DFT results

Formula  Symmetry  System  Method  Result
BaAgSn3  I4mm  on the lattice of BaCuSn3  HSE06  average DOS within approximately ±0.2 eV of the Fermi level 0.197 states/eV per atom
Na4Be4AsP3  Imm2  -  HSE06  formation energy from the elements -0.53 eV per atom